Simulation summary

Task: estimate the HSE03 result for the (11-20) surface of PdNiIn2Bi in P3m1 (film thickness 4.5 Å).
Answer: electronic density of states near the Fermi level (within about 0.2 eV) 0.562 states/eV per atom

Q: What does HSE06 hybrid DFT give for the (110) surface of Hf4ZrCo5 in P4/mmm (film thickness 4.4 Å) (remark: doubtful)?
A: The electronic density of states near the Fermi level (within about 0.2 eV) is 0.534 states/eV per atom and the largest single-site spin moment (m_max) is 1.472 Bohr magnetons.

Task: estimate the MS-B86bl result for the (010) surface of Au3In2Sn in P21/m (5.8 Å film).
Answer: electronic density of states near the Fermi level (within about 0.2 eV) 0.380 states/eV per atom

Q: What does GGA-PBEsol give for a (101) slab of Hf3Si2 (thickness ≈ 8 Å, Ti substituted for the outermost Hf)?
A: The electronic density of states near the Fermi level (within about 0.2 eV) is 0.870 states/eV per atom.

Q: What does HSE03 give for a (110) film of MgMnAu2 (about 9 Å thick, with Zn for the outermost Mg) (remark: doubtful)?
A: The electronic density of states near the Fermi level (within about 0.2 eV) is 0.340 states/eV per atom and the near-E_F spin polarization is -14.80 %.

Q: What does GGA-PBEsol give for the (001) surface of Ti2Cr2C3 in C2/m (film thickness 9.6 Å)?
A: The electronic density of states near the Fermi level (within about 0.2 eV) is 0.658 states/eV per atom and the near-E_F spin polarization is -4.05 %.

Task: estimate the HSE03 result for the (001) surface of Ta8Pt in Fmmm (film thickness 6.8 Å).
Answer: electronic density of states near the Fermi level (within about 0.2 eV) 1.232 states/eV per atom

Q: What does GGA-PBEsol give for the (001) surface of Nb6Mo5Rh in Immm (film thickness 13.5 Å)?
A: The electronic density of states near the Fermi level (within about 0.2 eV) is 0.811 states/eV per atom.

Q: What does HSE06 hybrid DFT give for the (0001) surface of Cu2Sn3 in P6_3/mmc (film thickness 12.6 Å)?
A: The electronic density of states near the Fermi level (within about 0.2 eV) is 0.420 states/eV per atom.

Task: estimate the r2SCAN meta-GGA result for the (001) surface of Ta6WMo5 in Immm (20.3 Å film).
Answer: electronic density of states near the Fermi level (within about 0.2 eV) 0.725 states/eV per atom

Task: estimate the N12 result for the (10-10) surface of CaCu2Al in P6_3/mmc (film thickness 7.3 Å).
Answer: electronic density of states near the Fermi level (within about 0.2 eV) 0.654 states/eV per atom

Task: estimate the WC result for the (11-20) surface of InGa4Bi in P6/mmm (11.8 Å film) (remark: doubtful).
Answer: electronic density of states near the Fermi level (within about 0.2 eV) 0.472 states/eV per atom

Q: What does DFT-LDA give for the (100) surface of PdAl3 in Pnma (6.7 Å film)?
A: The electronic density of states near the Fermi level (within about 0.2 eV) is 0.197 states/eV per atom.

Task: estimate the mTASK result for MoPd3 in R-3m.
Answer: electronic density of states near the Fermi level (within about 0.2 eV) 0.925 states/eV per atom and ⟨v_F⟩ 4.384 10⁵ m/s

Task: estimate the r2SCAN meta-GGA result for the (001) surface of Y6Ru5Ag in Immm (14.3 Å film).
Answer: electronic density of states near the Fermi level (within about 0.2 eV) 0.724 states/eV per atom

Task: estimate the r2SCAN+D3(BJ) result for RhPdAs in P-62m.
Answer: electronic density of states near the Fermi level (within about 0.2 eV) 0.258 states/eV per atom

Q: What does HSEsol give for the (100) surface of Sr2IrO3 in Immm (3.6 Å film)?
A: The electronic density of states near the Fermi level (within about 0.2 eV) is 0.445 states/eV per atom.

Task: estimate the HISS result for the (11-20) surface of BaPtZn in P-6m2 (17.5 Å film).
Answer: electronic density of states near the Fermi level (within about 0.2 eV) 0.306 states/eV per atom

Task: estimate the BLYP result for the (110) surface of CaRhN in P4/mmm (film thickness 12.6 Å).
Answer: electronic density of states near the Fermi level (within about 0.2 eV) 0.408 states/eV per atom

Task: estimate the GAM result for the (101) surface of V8Pt in I4/mmm (film thickness 11.4 Å).
Answer: electronic density of states near the Fermi level (within about 0.2 eV) 1.188 states/eV per atom

Q: What does r2SCAN meta-GGA give for the (110) surface of Ti4CN3 in P2/c (7.6 Å film)?
A: The electronic density of states near the Fermi level (within about 0.2 eV) is 0.268 states/eV per atom.

Task: estimate the GGA-PBEsol result for the (100) surface of Mg2PtAg3O6 in C2/m (7.6 Å film).
Answer: electronic density of states near the Fermi level (within about 0.2 eV) 0.456 states/eV per atom

Task: estimate the GAM result for the (100) surface of YCuAs2 in I4/mmm (film thickness 7.7 Å).
Answer: electronic density of states near the Fermi level (within about 0.2 eV) 0.367 states/eV per atom

Q: What does GGA-PBEsol give for a (0001) slab of Mg6Ir2Rh (about 8 Å thick, orientation given in the ordered crystal's axes, with indium in place of the outermost magnesium)?
A: The electronic density of states near the Fermi level (within about 0.2 eV) is 0.273 states/eV per atom.

Q: What does GAM give for the (100) surface of ZrIrP in Pnma (13.0 Å film)?
A: The electronic density of states near the Fermi level (within about 0.2 eV) is 0.404 states/eV per atom.

Task: estimate the GGA-PBEsol result for the (101) surface of ThCr2Si2-type Ba122 (film thickness 3.7 Å).
Answer: electronic density of states near the Fermi level (within about 0.2 eV) 0.736 states/eV per atom, near-E_F spin polarization -50.20 % and largest single-site spin moment (m_max) 2.103 Bohr magnetons

Task: estimate the HISS result for Ga4AlN2As3 in R3m.
Answer: electronic density of states near the Fermi level (within about 0.2 eV) 0.047 states/eV per atom

Q: What does GGA-PBEsol give for YCr2O6 in P-31m?
A: The electronic density of states near the Fermi level (within about 0.2 eV) is 0.361 states/eV per atom, the near-E_F spin polarization is 100 % and the largest single-site spin moment (m_max) is 1.400 Bohr magnetons.

Q: What does HSE06 hybrid DFT give for TiCoAl2 in R-3m?
A: The electronic density of states near the Fermi level (within about 0.2 eV) is 0.402 states/eV per atom, the near-E_F spin polarization is -14.28 % and the largest single-site spin moment (m_max) is 1.846 Bohr magnetons.

Task: estimate the WC result for the (010) surface of NbRuP in Pnma (5.6 Å film).
Answer: electronic density of states near the Fermi level (within about 0.2 eV) 0.682 states/eV per atom

Task: estimate the GGA-PBEsol result for Y5RuAg4 in P4/mmm.
Answer: electronic density of states near the Fermi level (within about 0.2 eV) 0.676 states/eV per atom

Task: estimate the HSE06 hybrid DFT result for the (110) surface of Ir3CoSi2 in Pmc2_1 (film thickness 10.4 Å).
Answer: electronic density of states near the Fermi level (within about 0.2 eV) 0.309 states/eV per atom, near-E_F spin polarization 11.98 % and largest single-site spin moment (m_max) 2.156 Bohr magnetons